Compound & Case & Functional & Remark & Formation energy with Fermi level in mid gap [eV] \\
\hline
alpha-Si$_{3}$N$_{4}$ & Ta in an interstitial position, in the growth that favours it most, with chemical potentials relative to the elements of -0.8 eV for Ta & r²SCAN with HSE06 band edges & a lower state may be missing; not checked against measurements & 6.42 \\